At the DFT-PBEsol level, Ti2Ta2CoAl7 (Imm2) (-1.5% biaxial strain in the (001) plane) shows a net magnetic moment μ of 0.0 μ_B/atom.
At the DFT (LDA) level, FeV2Si2 (P4/mbm) shows a net magnetic moment μ of 0.3 μ_B/atom.
According to DFT-PBEsol, MgCuZn2O4 (I-42m) (at 6 GPa) has a net magnetic moment μ of 0.1 μ_B/atom.
According to rVV10, C4H12Br4FeP (F-43m) (+1% biaxial strain in the (001) plane) has a net magnetic moment μ of 0.2 μ_B/atom.
At the DFT-r2SCAN level, ZrTa3CrN5 (R3m) (remark: doubtful: two programs disagree under PBEsol) shows a net magnetic moment μ of 0.3 μ_B/atom.
Experiment gives Mn3Ge (D0_22, I4/mmm) a saturation moment per atom of 0.23 μB (298 K, composition Mn3.4Ge). According to DFT-PBEsol, Mn3Ge (Pm-3m) (spins 120° order) has a net magnetic moment μ of 0.0 μ_B/atom.
At the DFT-HSE06 level, Ba2CuOsO6 (I4/m) (-4.5% biaxial strain in the (001) plane) (remark: doubtful: the run may have ended in a false, metastable or unconverged electronic or spin state) shows a net magnetic moment μ of 0.1 μ_B/atom.
At the rev-vdW-DF2+SOC level, MnFeGe (Pmmn) (at 8 GPa) shows a net magnetic moment μ of 1.6 μ_B/atom.
In the lab, FePd3 (Cu3Au type, Pm-3m) shows a saturation moment per atom of 1.09 μB (0 K, ordered state). According to DFT (LDA), L12 FePd3 (spins alternating (110) planes) has a net magnetic moment μ of 0.0 μ_B/atom.
According to DFT-PBEsol, Fe8Ag (I4/mmm) (-1.2% biaxial strain in the (001) plane) has a net magnetic moment μ of 2.2 μ_B/atom.
At the vdW-DF-cx+SOC level, U3Os2NiAl3 (P-62m) shows a net magnetic moment μ of 0.4 μ_B/atom.
At the r2SCAN+D3(BJ) level, ZrTiVS6 (Cm) shows a net magnetic moment μ of 0.1 μ_B/atom.
According to DFT-r2SCAN, MnAl (P4/mmm) (-1.5% uniaxial strain along [110]) has a net magnetic moment μ of 1.3 μ_B/atom.
In the lab, unstrained Ni2MnSb (L21, Fm-3m) shows a saturation moment per atom of 0.88 μB (spontaneous magnetisation at 4.2 or 5 K). According to DFT-PBEsol, Ni2MnSb (Pm-3m) (-2.4% biaxial strain in the (001) plane) has a net magnetic moment μ of 1.1 μ_B/atom.
According to DFT-r2SCAN, CaMnAl6 (P4/mmm) has a net magnetic moment μ of 0.4 μ_B/atom.
At the DFT-r2SCAN level, VCd3 (Pm-3m) (remark: not the ground state) shows a net magnetic moment μ of 0.8 μ_B/atom.
At the DFT-PBEsol level, HfCo8 (I4/mmm) shows a net magnetic moment μ of 1.2 μ_B/atom.
According to TM, CrAu5 (Cmmm) (-1.2% uniaxial strain along [010]) has a net magnetic moment μ of 0.7 μ_B/atom.
At the DFT-r2SCAN level, Co3Zn2B2 (Cmmm) (spins ferromagnetic) shows a net magnetic moment μ of 0.4 μ_B/atom.
At the optB86b-vdW level, NaInMoF6 (P312) (on the lattice of NaInTiF6) shows a net magnetic moment μ of 0.2 μ_B/atom.
At the MS-B86bl level, MnFe3Co3 (Fmm2) shows a net magnetic moment μ of 2.4 μ_B/atom.
According to WC, BaCrS2 (P4/nmm) (spins 90° spiral) has a net magnetic moment μ of 0.0 μ_B/atom.
According to DFT-PBEsol, IrCo3Ni2 (Amm2) has a net magnetic moment μ of 1.1 μ_B/atom.
At the DFT-PBEsol level, Pt2FeNi (Imm2) shows a net magnetic moment μ of 1.1 μ_B/atom.
According to optB86b-vdW, Fe3Ni4Si (I4/mmm) has a net magnetic moment μ of 1.1 μ_B/atom.
According to DFT-HSE06, MgVN2 (P63/mmc) (on the lattice of MgMoN2) has a net magnetic moment μ of 0.2 μ_B/atom.
At the DFT-r2SCAN level, FeCo3Au3 (Cm) (-3% uniaxial strain along [100]) shows a net magnetic moment μ of 1.3 μ_B/atom.
According to DFT-PBEsol, Au5Ni4 (C2/m) (on the lattice of Pt5Ni4) (remark: doubtful) has a net magnetic moment μ of 0.1 μ_B/atom.
According to DFT-r2SCAN, Cs2CaMn2Te4 (C2/m) (+0.8% biaxial strain in the (010) plane) has a net magnetic moment μ of 0.0 μ_B/atom.
At the DFT-PBEsol level, FeCoPd4Si10 (C2/m) shows a net magnetic moment μ of 0.0 μ_B/atom.
According to PBEsol+SOC, neptunium monophosphide (P63/mmc) has a net magnetic moment μ of 1.6 μ_B/atom.
At the DFT-r2SCAN level, TaMnGaC (P-6m2) shows a net magnetic moment μ of 0.8 μ_B/atom.